BaSr2Mg3O6 in C2 was studied in HSE06, where its Debye temperature from elastic constants equals 417.9 K.

Within PET-MAD-S 1.6 (machine-learned potential), AgZn2F5 in Cmcm is found to have a Debye temperature from elastic constants of 276.1 K.

NiZrSi in Imm2 was studied in PBEsol, where its Debye temperature from elastic constants equals 517.9 K.

LaInZnSe3 in P21/m was studied in r²SCAN, where its Debye temperature from elastic constants equals 181.6 K.

Within SevenNet-0 (machine-learned potential), Nb2LiKO6 in R3 is found to have a Debye temperature from elastic constants of 324.7 K.

Li3Au4 in Immm was studied in r²SCAN, where its Debye temperature from elastic constants equals 200.2 K.

Zr2GaN in R-3m was studied in HSE06, where its Debye temperature from elastic constants equals 475.1 K.

Within PBEsol, RuCaSr2O6 in Fm-3m (remark: not the ground state) is found to have a Debye temperature from elastic constants of 378.6 K.

Bi2SnBa2 in Immm was studied in PBEsol, where its Debye temperature from elastic constants equals 149.6 K.

Pb2MgS3 in P-3m1 was studied in PBEsol, where its Debye temperature from elastic constants equals 262.7 K.

Ge4S2SeTe in R3m was studied in PBEsol, where its Debye temperature from elastic constants equals 282.1 K.

Within SevenNet-0 (machine-learned potential), ZnCu2SiS3Se in Ama2 is found to have a Debye temperature from elastic constants of 296.8 K.